Zn6S2Se3Te [P3m1]
functional: Stillinger-Weber (force field)
bulk modulus: 87 GPa

TaNbN2 [Cm]
functional: DFT-LDA
density of states within about 0.4 eV of the Fermi level: 0.098 states/eV per atom

W2Mo2S3Se5 [P3m1], -3% (0001) biaxial strain, out-of-plane dimension fixed
functional: PBE+D3(BJ)
electron effective mass: 0.45 m_e

Ag8S [Immm]
functional: DFT (PBEsol)
density of states within about 0.2 eV of the Fermi level: 0.190 states/eV per atom